Calculated properties

harmonic transition-state theory on rev-vdW-DF2 predicts that the splitting of surface-bound PO into adsorbed oxygen and phosphorus atoms on Ir(211) (remark: this method missed its lab check on barriers) has a log10 of the rate constant of the forward reaction in s⁻¹ at 200 °C of 4.7, a log10 of the rate constant of the forward reaction in s⁻¹ at 300 °C of 6.1, a log10 of the rate constant of the forward reaction in s⁻¹ at 400 °C of 7.0 and a common logarithm of the rate constant of the back reaction in s⁻¹ per site, at 300 °C and unit coverages of 2.3.